DFT results

InGaN2 in P3m1, -2% uniaxial strain along [0001] | PET-OMAD-S (machine-learned potential) (remark: without LO-TO splitting) | ω_max(Γ) 651 cm-1
Sc3Zn4Si2 in P-62m | PBEsol | B_0 105 GPa
Zr4HfGa in P4/mmm | r2SCAN | DOS near E_F (about ±0.4 eV) 1.100 states/eV per atom | maximum phonon frequency at Γ (simulation cell) 216.6 cm-1
Ti3PbB in Pm-3m | LAK | enthalpy of formation -0.27 eV/atom
SnPbHgO2Cl2 in Cm | PBEsol | directionally averaged hole effective mass (harmonic mean) 1.151 m_0 | G_VRH 13.89 GPa | Young's modulus (Voigt–Reuss–Hill average) 35.87 GPa | maximum phonon frequency at Γ (simulation cell) 528.9 cm-1 | Hill-averaged Poisson ratio 0.291 | longitudinal sound velocity v_l (polycrystalline) 2.587 km s⁻¹
magnesium indium telluride in P-42m | DD-r²SCANH | theoretical min. direct gap 1.869 eV
Ag3H2F in Immm, at 1.5 GPa | PBEsol | average volume per atom 11.4 Å³/atom
MgRuSn2O6 in C2/m | r2SCAN (remark: doubtful: it relaxed to a cell whose proportions differ from the given one's by over 8%) | theoretical E_g 0.00 eV
Hg6Se4TeS in Cm | PBEsol | v_t (polycrystal) 1.329 km s⁻¹ | elastic Debye temperature θ_D 145.0 K
V4GeSn3 in Amm2 | r2SCAN (remark: doubtful: two programs disagree under PBEsol) | length of lattice vector c 11.65 Å
SrCaPb2TeS3 in Pm | r2SCAN | enthalpy of formation -1.43 eV/atom
W3NbGeSi7 in P4mm | r2SCAN | average volume per atom 13.9 Å³/atom
Hf2InN in P63/mmc, (11-20) biaxial strain, ε_∥ = +3%, ε_⊥ = 0 | r2SCAN (remark: without LO-TO splitting) | ω_max(Γ) 503 cm-1
sulfur in Cmme, at 8 GPa | rev-vdW-DF2 (remark: doubtful: the gap is so narrow that the bands may be crossed or inverted) | theoretical min. direct gap 0.367 eV
ScRh2PtB in P4/mmm | HSE06 | c33 433.7 GPa | c44 68.77 GPa | Hill-averaged Poisson ratio 0.306 | longitudinal sound velocity v_l (polycrystalline) 5.647 km s⁻¹ | v_t (polycrystal) 2.984 km s⁻¹ | elastic Debye temperature θ_D 412.8 K
TiRh2Al3 in P4/mmm, (001) biaxial strain, ε = -0.75% | HSE06 | lowest Γ-point phonon frequency excluding acoustic modes (imaginary reported as negative) 118.4 cm-1
In4PAs2Sb in P-4m2 | PET-OMAD-S (machine-learned potential) | lowest Γ-point phonon frequency excluding acoustic modes (imaginary reported as negative) 39.01 cm-1
Mg3Ru2Ag in P4/mmm | HSE06 | average volume per atom 16.4 Å³/atom
MoSiN2 in P3m1 | r2SCAN | crystallographic density D_x 6.062 g/cm3 | average nearest-neighbor distance 1.814 Å | lattice parameter along the a axis 2.878 Å | length of lattice vector c 5.805 Å | mean Si-site bond distance (CN = 4) 1.744 Å
Cs2SrF4 in I4/mmm, at 1 GPa | HSE06 | average volume per atom 23.7 Å³/atom
Na4Br3Cl in Pm-3m | LDA | theoretical E_g 4.45 eV
Li3Cl2At in Imm2 | r²SCAN+D3(BJ) | electron effective mass 0.40 m_0
Ge3SSe2 in C2/c | HSE06 | enthalpy of formation -0.14 eV/atom
Na2PdS2 in Cmc21 | HSE06 | enthalpy of formation -0.99 eV/atom